[HSE] Mo9Se11 in P63/m: calculated bandgap energy = 0.00 eV
[G0W0 with spin-orbit coupling] trigonal cadmium hydroxide chloride in P-3m1, no. 164: calculated bandgap energy = 4.42 eV
[HSE] tetragonal Sr4Hf3O10 in I4/mmm, no. 139: calculated bandgap energy = 5.29 eV
[HSE] triclinic (N2O)(SO2F2)2 in P1, no. 1: calculated bandgap energy = 6.72 eV